* SnSiO₄ [I4₁/amd, No. 141]: r²SCAN mean atomic volume 11 Å³ per atom
* Co₂BaSi₂ [Pnma, No. 62]: r²SCAN mean atomic volume 20 Å³ per atom
* RbScZr2O6 [P-31m]: r²SCAN mean atomic volume 18 Å³ per atom
* VTi₃C₃N [I4₁32, No. 214]: r²SCAN mean atomic volume 10 Å³ per atom
* Mg7HgCd16Zn8O32 [C2/m]: r2SCANh mean atomic volume 11 Å³ per atom
* Ag7Cr4O16 [R-3m]: r²SCAN mean atomic volume 13 Å³ per atom
* AlHg₇Cu₁₆LaSi₇Te₃₂ [P4̄2m, No. 111]: HSEsol mean atomic volume 28 Å³ per atom
* CdCaSrF₆ [P6̄, No. 174]: r²SCAN mean atomic volume 13 Å³ per atom
* Cs7AsTe2 [P63/mmc]: r2SCAN+rVV10 mean atomic volume 54 Å³ per atom
* GaCaSiN₃ [Cc, No. 9]: r²SCAN mean atomic volume 12 Å³ per atom
* Hf3TaCu3Pb [I4/mmm]: r²SCAN mean atomic volume 19 Å³ per atom
* Ti₈GeSi₇ [Pm, No. 6]: r²SCAN mean atomic volume 15 Å³ per atom
* WMoTe4 [P-6m2]: r2SCAN+rVV10 mean atomic volume 26 Å³ per atom
* CdMg₈Na₇OF₂₃ [Pm, No. 6]: r2SCAN+rVV10 mean atomic volume 11 Å³ per atom
* Ca5V3O13 [P-1]: r2SCAN+U mean atomic volume 13 Å³ per atom
* Ag₄Ba₂Se₅ [C2/m, No. 12]: r2SCAN+rVV10 mean atomic volume 25 Å³ per atom